Task: estimate the GGA-PBEsol result for a Sn atom occupying a Ni lattice site in L12 MnNi3 (site fraction 1/24) (remark: doubtful).
Answer: energy of substitution -0.1 eV

Q: What does r²SCAN give for an In atom occupying a Pd lattice site (site 4 of 4) in tetragonal Y2ZrPd9 (space group P4/mmm) (site fraction 1/18)?
A: The energy of substitution is 0.5 eV.